{"formula": "O6Pb2TiZr", "sg": "Amm2", "xc": "GW (G0W0 from PBE)", "calculated energy gap [eV]": 2.64}
{"formula": "CaGe2", "sg": "P6/mmm", "xc": "DFT (LDA)", "cell volume per atom [Å³ per atom]": 21.7}